r²SCAN predicts that Pb$_{4}$Sn$_{4}$Se$_{2}$Te$_{3}$S$_{3}$ [No. 12] (remark: doubtful: the cell and its end members may not have kept one structure) has an energy of mixing from Pb2Sn2SeTe3 and Pb2Sn2SeS3 in the Cmmm structure of 19.98 meV/atom.